Simulation summary

| Formula | Symmetry | Case | Theory | Remark | Result |
|---|---|---|---|---|---|
| PbLa2MnO6 | R3 | - | r2SCAN+U | - | net spin moment 0.0 μB/atom |
| LiAlB₄ | P6/mmm | - | r2SCAN | - | bulk elastic modulus 137 GPa |
| PdPtBr₄ | C2/c | - | r2SCAN+rVV10 | - | density 6.76 g cm⁻³; energy above the convex hull of competing phases 0 meV/atom; cohesive energy 3.10 eV atom⁻¹ |
| CdSeO₄·H₂O | P2₁/c | - | r2SCAN | - | net spin moment 0.0 μB/atom |
| BaCu₂Ge₂ | Pnma | - | r2SCAN | - | V/N 21 Å³ per atom |
| Na₃TaS₄ | P4̄2₁c | - | PBE | - | net spin moment 0.0 μB/atom |
| L21 Co₂HfSi | - | - | r2SCAN+rVV10 | - | density 10.47 g cm⁻³; energy above the convex hull of competing phases 68 meV/atom; cohesive energy 5.96 eV atom⁻¹; Fermi-level density of states 0.17 per eV per atom |
| Cs₂C₇N₁₀ | P1 | - | r2SCAN+rVV10 | - | enthalpy of formation -0.1 eV atom⁻¹ |
| ZrBe₂H₂ | P3̄m1 | - | PBE | - | enthalpy of formation -0.3 eV atom⁻¹ |
| Rh₃IrBiSb₃ | Pm | - | r2SCAN | - | density 11.61 g cm⁻³; energy above the convex hull of competing phases 61 meV/atom; cohesive energy 4.52 eV atom⁻¹; Fermi-level density of states 0.44 per eV per atom |
| PtTe | R3̄m | - | rev-vdW-DF2 | - | enthalpy of formation -0.3 eV atom⁻¹ |
| KLaHg₂O₄ | C2/m | - | r2SCAN | - | net spin moment 0.0 μB/atom |
| Cs₃Ag₄Te₆ | P4/mmm | nonmagnetic calculation | r2SCAN+rVV10 | - | V/N 34 Å³ per atom |
| BaW2O7 | R-3m | - | HSE06 | - | enthalpy of formation -2.4 eV atom⁻¹ |
| BaCaThO₄ | Pmc2₁ | - | r2SCAN | - | V/N 17 Å³ per atom |
| YPt2Si2 | P4/nmm | - | r2SCAN, from the elastic constants | - | polycrystalline longitudinal sound velocity 4.61 km/s; shear-wave speed in the polycrystal 1.97 km/s; Debye temperature (T_D) derived from the elastic tensor 253 K |
| Li4Sr3Si2N6 | C2/m | - | r2SCAN | - | density 3.91 g cm⁻³; energy above the convex hull of competing phases -17 meV/atom; cohesive energy 4.39 eV atom⁻¹ |
| Lu3MoO6(BO3) | P63 | - | r2SCAN | - | V/N 12 Å³ per atom |
| FeCoPt₂ | P4/mmm | - | r2SCAN+rVV10 | - | largest atomic magnetic moment 3.26 μ_B; spin polarization ratio at the Fermi energy (absolute value) 55 % |
| Sr2MgS3 | P-3m1 | - | HSE06 | - | computed direct band gap 4.14 eV |
| Y₂Hf₄O₁₁ | P1̄ | - | PBE | - | net spin moment 0.0 μB/atom |
| K₂MnCl₅ | P4/mmm | - | r2SCAN+U+rVV10 | - | largest atomic magnetic moment 3.75 μ_B; magnetisation μ_0M 0.00 T; energetic preference for ferromagnetism over the lowest-lying alternative ordering -53 meV per magnetic atom |
| NaPrMn2O6 | R32 | - | HSE06 | 4f moments left out | net spin moment 0.0 μB/atom |
| LiThRhSn | F4̄3m | - | r2SCAN | - | enthalpy of formation -0.7 eV atom⁻¹ |
| AsP | Cmc2₁ | - | r2SCAN+rVV10 | - | net spin moment 0.0 μB/atom |
| Ruddlesden–Popper antiperovskite Li₇O₂Br₃ | - | - | r2SCAN0 | - | computed direct band gap 7.56 eV; density 3.24 g cm⁻³; energy above the convex hull of competing phases 25 meV/atom |
| In2Se2S | I41md | - | HSEsol | - | net spin moment 0.0 μB/atom |
| PbLuAuSe₃ | C2/m | - | HSE06 | - | computed direct band gap 2.20 eV |
| RuCl₂F | Immm | - | r2SCAN+rVV10 | - | largest atomic magnetic moment 0.61 μ_B; magnetisation μ_0M 0.15 T; spin polarization ratio at the Fermi energy (absolute value) 100 %; energetic preference for ferromagnetism over the lowest-lying alternative ordering 1 meV per magnetic atom |
| KMnCrSe2 | P42/mmc | - | r2SCAN | - | density 4.24 g cm⁻³; energy above the convex hull of competing phases 32 meV/atom; cohesive energy 3.51 eV atom⁻¹ |
| Li₂Ca₄Si₂O | I4/mmm | - | r2SCAN | - | V/N 19 Å³ per atom |
| AgCr₂Se₃Br | Ima2 | - | r2SCAN fit to orders, Monte Carlo | - | Curie temperature T_C by total-energy mapping 249 K |